a single Rh adatom at an A step (with a square microfacet) of Rh(111); RPBE (remark: the same calculation in r2SCAN+rVV10 missed its lab check on metal adatoms); adatom adsorption energy at the lower step edge, referenced to the isolated atom (negative if bound): -4.701 eV
single adatom of Ir at a step of type A (square microfacet) on Cu(111); RPBE (remark: the same calculation in r2SCAN+rVV10 missed its lab check on metal adatoms; the adatom is metastable, as it's lower once it enters or rearranges the surface); adatom adsorption energy at the lower step edge, referenced to the isolated atom (negative if bound): -4.841 eV
single Cu atom adsorbed at a close-packed step of Ir(100); RPBE (remark: the same calculation in r2SCAN+rVV10 missed its lab check on metal adatoms); adatom adsorption energy at the lower step edge, referenced to the isolated atom (negative if bound): -3.548 eV
isolated Ru adatom at the B step of Ru(0001) (triangular microfacet) whose edge row has W in every third site; RPBE (remark: the same calculation in r2SCAN+rVV10 missed its lab check on metal adatoms; the added element's arrangement is assumed); adatom adsorption energy at the lower step edge, referenced to the isolated atom (negative if bound): -5.403 eV
Mo adatom at a close-packed step on Mo(110) with Ti at alternate step-edge sites; RPBE (remark: the same calculation in r2SCAN+rVV10 missed its lab check on metal adatoms; the adatom is metastable, as it's lower once it enters or rearranges the surface; the added element's arrangement is assumed); adatom adsorption energy at the lower step edge, referenced to the isolated atom (negative if bound): -5.304 eV